Compound & Symmetry & Case & Theory & Remark & Result \\
\hline
ScFe4Ga & F-43m & neutral Sc vacancy, 24-atom cell, from the pure elements & r²SCAN+rVV10 & doubtful: it includes the strain energy of another functional's geometry & formation energy 3.51 eV \\
cubic RhSrKH₆ & F-43m & neutral rhodium-site vacancy, calculated in a cell of 36 atoms & LDA & doubtful & net spin moment of the cell 0.000 μB; largest spin moment on one atom 0.000 μB \\